Relaxed structures from a DFT study of these cases, among others:
- a parallel bilayer of CdI2-type ZnBr2 on ZrS2 in AbC AbC stacking; sites lettered from the bottom, anions in capitals, strained to a common lattice
- a parallel bilayer of CdI2-type ZnBr2 on ZrS2 in AbC BcA stacking; sites lettered from the bottom, anions in capitals, strained to a common lattice
- a parallel bilayer of CdI2-type ZnBr2 on ZrS2 midway between AbC AbC and AbC BcA stacking; sites lettered from the bottom, anions in capitals, strained to a common lattice
- a parallel bilayer of CdI2-type ZnBr2 on ZrS2 in AbC CaB stacking; sites lettered from the bottom, anions in capitals, strained to a common lattice
- a parallel bilayer of CdI2-type ZnBr2 on ZrS2 sliding from AbC AbC to AbC BcA stacking; sites lettered from the bottom, anions in capitals, strained to a common lattice
- a parallel bilayer of CdI2-type ZnBr2 on ZrS2 with its upper layer shifted 1/6 of the cell's long diagonal from AbC CaB stacking; sites lettered from the bottom, anions in capitals, strained to a common lattice
- a parallel bilayer of CdI2-type ZnBr2 on ZrS2 with its upper layer shifted 5/12 of the cell's long diagonal from AbC CaB stacking; sites lettered from the bottom, anions in capitals, strained to a common lattice
- a parallel bilayer of CdI2-type ZnBr2 on ZrS2 with its upper layer shifted 7/12 of the cell's long diagonal from AbC CaB stacking; sites lettered from the bottom, anions in capitals, strained to a common lattice

They can include metastable forms, forms that only their symmetry keeps from distorting, and reference structures, such as a clean host or a free molecule. Many lattices were held, and may come from another functional.

A free-standing sheet (2 Br, 2 S, 1 Zn and 1 Zr atoms), relaxed in r2SCAN+rVV10:
6
Lattice="3.1996 -1.8473 0 3.1996 1.8473 0 0 0 24" pbc="T T F"
S 0 0 7.219
Zr 2.133 0 8.652
S 4.266 0 10.085
Br 4.266 0 13.8
Zn 0 0 15.291
Br 2.133 0 16.782

A free-standing sheet (2 Br, 2 S, 1 Zn and 1 Zr atoms), relaxed in r2SCAN+rVV10 with the layers' lateral shift held:
6
Lattice="3.1996 -1.8473 0 3.1996 1.8473 0 0 0 24" pbc="T T F"
S 0.001 0 7.341
Zr 2.136 0 8.774
S 4.263 0 10.208
Br 5.351 0 13.678
Zn 1.061 0 15.169
Br 3.186 0 16.66

A free-standing sheet (2 Br, 2 S, 1 Zn and 1 Zr atoms), relaxed in r2SCAN+rVV10:
6
Lattice="3.1996 -1.8473 0 3.1996 1.8473 0 0 0 24" pbc="T T F"
S 0 0 7.502
Zr 2.133 0 8.936
S 4.266 0 10.37
Br 0 0 13.517
Zn 2.133 0 15.007
Br 4.266 0 16.498

A free-standing sheet (2 Br, 2 S, 1 Zn and 1 Zr atoms), relaxed in r2SCAN+rVV10 with the layers' lateral shift held:
6
Lattice="3.1996 -1.8473 0 3.1996 1.8473 0 0 0 24" pbc="T T F"
S 0 0 7.471
Zr 2.132 0 8.905
S 4.267 0 10.339
Br 0.522 0 13.548
Zn 2.67 0 15.038
Br 4.807 0 16.528

A free-standing sheet (2 Br, 2 S, 1 Zn and 1 Zr atoms), relaxed in r2SCAN+rVV10 with the layers' lateral shift held:
6
Lattice="3.1996 -1.8473 0 3.1996 1.8473 0 0 0 24" pbc="T T F"
S 0 0 7.439
Zr 2.133 0 8.873
S 4.266 0 10.307
Br 1.061 0 13.58
Zn 3.201 0 15.07
Br 5.336 0 16.561

A free-standing sheet (2 Br, 2 S, 1 Zn and 1 Zr atoms), relaxed in r2SCAN+rVV10 with the layers' lateral shift held:
6
Lattice="3.1996 -1.8473 0 3.1996 1.8473 0 0 0 24" pbc="T T F"
S 0 0 7.447
Zr 2.134 0 8.88
S 4.265 0 10.314
Br 1.601 0 13.572
Zn 3.733 0 15.062
Br 5.865 0 16.553

A free-standing sheet (2 Br, 2 S, 1 Zn and 1 Zr atoms), relaxed in r2SCAN+rVV10:
6
Lattice="3.1996 -1.8473 0 3.1996 1.8473 0 0 0 24" pbc="T T F"
S 0 0 7.468
Zr 2.133 0 8.902
S 4.266 0 10.336
Br 2.133 0 13.551
Zn 4.266 0 15.041
Br 0 0 16.532

A free-standing sheet (2 Br, 2 S, 1 Zn and 1 Zr atoms), relaxed in r2SCAN+rVV10 with the layers' lateral shift held:
6
Lattice="3.1996 -1.8473 0 3.1996 1.8473 0 0 0 24" pbc="T T F"
S -0.001 0 7.333
Zr 2.131 0 8.766
S 4.269 0 10.2
Br 3.185 0 13.686
Zn 5.337 0 15.177
Br 1.076 0 16.668

A free-standing sheet (2 Br and 1 Zn atoms), relaxed in rev-vdW-DF2:
3
Lattice="3.1963 -1.8454 0 3.1963 1.8454 0 0 0 17" pbc="T T F"
Br 0 0 6.988
Zn 2.131 0 8.5
Br 4.262 0 10.012

A free-standing sheet (2 Br, 2 S, 1 Zn and 1 Zr atoms), relaxed in rev-vdW-DF2:
6
Lattice="3.1963 -1.8454 0 3.1963 1.8454 0 0 0 24" pbc="T T F"
S 0 0 7.228
Zr 2.131 0 8.669
S 4.262 0 10.111
Br 4.262 0 13.746
Zn 0 0 15.26
Br 2.131 0 16.773

A free-standing sheet (2 Br, 2 S, 1 Zn and 1 Zr atoms), relaxed in rev-vdW-DF2 with the layers' lateral shift held:
6
Lattice="3.1963 -1.8454 0 3.1963 1.8454 0 0 0 24" pbc="T T F"
S 0.001 0 7.346
Zr 2.134 0 8.787
S 4.258 0 10.229
Br 5.35 0 13.628
Zn 1.059 0 15.142
Br 3.181 0 16.655

A free-standing sheet (2 Br, 2 S, 1 Zn and 1 Zr atoms), relaxed in rev-vdW-DF2:
6
Lattice="3.1963 -1.8454 0 3.1963 1.8454 0 0 0 24" pbc="T T F"
S 0 0 7.5
Zr 2.131 0 8.941
S 4.262 0 10.385
Br 0 0 13.474
Zn 2.131 0 14.987
Br 4.262 0 16.499

A free-standing sheet (2 Br, 2 S, 1 Zn and 1 Zr atoms), relaxed in rev-vdW-DF2 with the layers' lateral shift held:
6
Lattice="3.1963 -1.8454 0 3.1963 1.8454 0 0 0 24" pbc="T T F"
S 0 0 7.474
Zr 2.13 0 8.915
S 4.263 0 10.358
Br 0.52 0 13.501
Zn 2.668 0 15.014
Br 4.804 0 16.526

A free-standing sheet (2 Br, 2 S, 1 Zn and 1 Zr atoms), relaxed in rev-vdW-DF2 with the layers' lateral shift held:
6
Lattice="3.1963 -1.8454 0 3.1963 1.8454 0 0 0 24" pbc="T T F"
S 0 0 7.436
Zr 2.131 0 8.877
S 4.262 0 10.32
Br 1.057 0 13.538
Zn 3.199 0 15.052
Br 5.333 0 16.564

A free-standing sheet (2 Br, 2 S, 1 Zn and 1 Zr atoms), relaxed in rev-vdW-DF2 with the layers' lateral shift held:
6
Lattice="3.1963 -1.8454 0 3.1963 1.8454 0 0 0 24" pbc="T T F"
S 0 0 7.441
Zr 2.132 0 8.882
S 4.261 0 10.325
Br 1.599 0 13.533
Zn 3.729 0 15.047
Br 5.859 0 16.559

A free-standing sheet (2 Br, 2 S, 1 Zn and 1 Zr atoms), relaxed in rev-vdW-DF2:
6
Lattice="3.1963 -1.8454 0 3.1963 1.8454 0 0 0 24" pbc="T T F"
S 0 0 7.463
Zr 2.131 0 8.903
S 4.262 0 10.347
Br 2.131 0 13.512
Zn 4.262 0 15.025
Br 0 0 16.538

A free-standing sheet (2 Br, 2 S, 1 Zn and 1 Zr atoms), relaxed in rev-vdW-DF2 with the layers' lateral shift held:
6
Lattice="3.1963 -1.8454 0 3.1963 1.8454 0 0 0 24" pbc="T T F"
S 6.392 0 7.337
Zr 2.128 0 8.778
S 4.265 0 10.22
Br 3.181 0 13.638
Zn 5.332 0 15.151
Br 1.076 0 16.664

A free-standing sheet (2 Br and 1 Zn atoms), relaxed in optB86b-vdW:
3
Lattice="3.1908 -1.8422 0 3.1908 1.8422 0 0 0 17" pbc="T T F"
Br 0 0 6.988
Zn 2.127 0 8.5
Br 4.254 0 10.012

A free-standing sheet (2 Br, 2 S, 1 Zn and 1 Zr atoms), relaxed in optB86b-vdW:
6
Lattice="3.1908 -1.8422 0 3.1908 1.8422 0 0 0 24" pbc="T T F"
S 0 0 7.227
Zr 2.127 0 8.672
S 4.254 0 10.116
Br 4.254 0 13.747
Zn 0 0 15.261
Br 2.127 0 16.774

A free-standing sheet (2 Br, 2 S, 1 Zn and 1 Zr atoms), relaxed in optB86b-vdW with the layers' lateral shift held:
6
Lattice="3.1908 -1.8422 0 3.1908 1.8422 0 0 0 24" pbc="T T F"
S 0.001 0 7.344
Zr 2.13 0 8.789
S 4.251 0 10.233
Br 5.34 0 13.63
Zn 1.057 0 15.144
Br 3.175 0 16.657

A free-standing sheet (2 Br, 2 S, 1 Zn and 1 Zr atoms), relaxed in optB86b-vdW:
6
Lattice="3.1908 -1.8422 0 3.1908 1.8422 0 0 0 24" pbc="T T F"
S 0 0 7.496
Zr 2.127 0 8.94
S 4.254 0 10.387
Br 0 0 13.479
Zn 2.127 0 14.991
Br 4.254 0 16.504

A free-standing sheet (2 Br, 2 S, 1 Zn and 1 Zr atoms), relaxed in optB86b-vdW with the layers' lateral shift held:
6
Lattice="3.1908 -1.8422 0 3.1908 1.8422 0 0 0 24" pbc="T T F"
S 0 0 7.469
Zr 2.126 0 8.914
S 4.256 0 10.359
Br 0.518 0 13.506
Zn 2.663 0 15.018
Br 4.795 0 16.531

A free-standing sheet (2 Br, 2 S, 1 Zn and 1 Zr atoms), relaxed in optB86b-vdW with the layers' lateral shift held:
6
Lattice="3.1908 -1.8422 0 3.1908 1.8422 0 0 0 24" pbc="T T F"
S 0 0 7.433
Zr 2.127 0 8.878
S 4.255 0 10.323
Br 1.056 0 13.541
Zn 3.193 0 15.055
Br 5.323 0 16.567

A free-standing sheet (2 Br, 2 S, 1 Zn and 1 Zr atoms), relaxed in optB86b-vdW with the layers' lateral shift held:
6
Lattice="3.1908 -1.8422 0 3.1908 1.8422 0 0 0 24" pbc="T T F"
S 0 0 7.439
Zr 2.128 0 8.882
S 4.253 0 10.329
Br 1.596 0 13.536
Zn 3.722 0 15.049
Br 5.849 0 16.562

A free-standing sheet (2 Br, 2 S, 1 Zn and 1 Zr atoms), relaxed in optB86b-vdW:
6
Lattice="3.1908 -1.8422 0 3.1908 1.8422 0 0 0 24" pbc="T T F"
S 0 0 7.459
Zr 2.127 0 8.903
S 4.254 0 10.349
Br 2.127 0 13.516
Zn 4.254 0 15.029
Br 0 0 16.541

A free-standing sheet (2 Br, 2 S, 1 Zn and 1 Zr atoms), relaxed in optB86b-vdW with the layers' lateral shift held:
6
Lattice="3.1908 -1.8422 0 3.1908 1.8422 0 0 0 24" pbc="T T F"
S 6.381 0 7.334
Zr 2.125 0 8.778
S 4.258 0 10.223
Br 3.175 0 13.641
Zn 5.323 0 15.154
Br 1.075 0 16.667

A free-standing sheet (2 S and 1 Zr atoms), relaxed in LDA:
3
Lattice="3.1397 -1.8127 0 3.1397 1.8127 0 0 0 17" pbc="T T F"
S 0 0 7.064
Zr 2.093 0 8.5
S 4.186 0 9.936

A free-standing sheet (2 Br and 1 Zn atoms), relaxed in LDA:
3
Lattice="3.1397 -1.8127 0 3.1397 1.8127 0 0 0 17" pbc="T T F"
Br 0 0 7.026
Zn 2.093 0 8.5
Br 4.186 0 9.974

A free-standing sheet (2 Br, 2 S, 1 Zn and 1 Zr atoms), relaxed in LDA:
6
Lattice="3.1397 -1.8127 0 3.1397 1.8127 0 0 0 24" pbc="T T F"
S 0 0 7.319
Zr 2.093 0 8.754
S 4.186 0 10.191
Br 4.186 0 13.732
Zn 0 0 15.208
Br 2.093 0 16.682

A free-standing sheet (2 Br, 2 S, 1 Zn and 1 Zr atoms), relaxed in LDA with the layers' lateral shift held:
6
Lattice="3.1397 -1.8127 0 3.1397 1.8127 0 0 0 24" pbc="T T F"
S 0 0 7.438
Zr 2.095 0 8.873
S 4.184 0 10.311
Br 5.248 0 13.613
Zn 1.042 0 15.089
Br 3.129 0 16.563

A free-standing sheet (2 Br, 2 S, 1 Zn and 1 Zr atoms), relaxed in LDA:
6
Lattice="3.1397 -1.8127 0 3.1397 1.8127 0 0 0 24" pbc="T T F"
S 0 0 7.611
Zr 2.093 0 9.046
S 4.186 0 10.486
Br 0 0 13.44
Zn 2.093 0 14.915
Br 4.186 0 16.389

A free-standing sheet (2 Br, 2 S, 1 Zn and 1 Zr atoms), relaxed in LDA with the layers' lateral shift held:
6
Lattice="3.1397 -1.8127 0 3.1397 1.8127 0 0 0 24" pbc="T T F"
S 0 0 7.581
Zr 2.092 0 9.016
S 4.187 0 10.455
Br 0.511 0 13.47
Zn 2.62 0 14.945
Br 4.718 0 16.419

A free-standing sheet (2 Br, 2 S, 1 Zn and 1 Zr atoms), relaxed in LDA with the layers' lateral shift held:
6
Lattice="3.1397 -1.8127 0 3.1397 1.8127 0 0 0 24" pbc="T T F"
S 0 0 7.539
Zr 2.093 0 8.974
S 4.187 0 10.413
Br 1.039 0 13.511
Zn 3.142 0 14.988
Br 5.238 0 16.461

A free-standing sheet (2 Br, 2 S, 1 Zn and 1 Zr atoms), relaxed in LDA with the layers' lateral shift held:
6
Lattice="3.1397 -1.8127 0 3.1397 1.8127 0 0 0 24" pbc="T T F"
S 0 0 7.54
Zr 2.093 0 8.975
S 4.186 0 10.414
Br 1.569 0 13.51
Zn 3.663 0 14.987
Br 5.756 0 16.46

A free-standing sheet (2 Br, 2 S, 1 Zn and 1 Zr atoms), relaxed in LDA:
6
Lattice="3.1397 -1.8127 0 3.1397 1.8127 0 0 0 24" pbc="T T F"
S 0 0 7.558
Zr 2.093 0 8.993
S 4.186 0 10.432
Br 2.093 0 13.492
Zn 4.186 0 14.968
Br 0 0 16.442

A free-standing sheet (2 Br, 2 S, 1 Zn and 1 Zr atoms), relaxed in LDA with the layers' lateral shift held:
6
Lattice="3.1397 -1.8127 0 3.1397 1.8127 0 0 0 24" pbc="T T F"
S 0 0 7.423
Zr 2.092 0 8.858
S 4.188 0 10.296
Br 3.131 0 13.627
Zn 5.236 0 15.104
Br 1.053 0 16.578

A free-standing sheet (2 Br, 2 S, 1 Zn and 1 Zr atoms), relaxed in r2SCAN+rVV10 with the layers' lateral shift held:
6
Lattice="3.1996 -1.8473 0 3.1996 1.8473 0 0 0 24" pbc="T T F"
S 3.2 1.846 7.392
Zr 2.133 -0.002 8.826
S 4.266 0.003 10.259
Br 1.062 0.45 13.627
Zn 3.201 0.465 15.118
Br 5.336 0.47 16.608
